Computed values

PBE predicts that Fe3Co2Ni [Cmmm] (-1.5% uniaxial strain along [010]) has a unit-cell parameter a of 3.867 Å, a unit-cell edge length b of 11.52 Å, a cell length c of 3.081 Å, a theoretical density of 8.327 g/cm3, a nearest-neighbor distance averaged over all atoms of 2.456 Å and a distance from cobalt to the closest atom in its first coordination shell of 2.441 Å.
LAK gives CuAlTe₂ [No. 156] (-2% biaxial strain in the (0001) plane) a volume per atom of 28.2 Å³ per atom.
PBEsol gives ordered Ge₀.₃₇₅Si₀.₆₂₅ [No. 38] (-1% biaxial strain in the (100) plane) a frequency of the lowest Γ-point optical mode (negative values denote imaginary frequencies) of 71.97 cm^-1.
PBEsol gives rhombohedral BiAlO3 [R3c] (-1% biaxial strain in the (0001) plane) (remark: doubtful) an orientationally averaged effective hole mass (harmonic average) of 1.446 m0.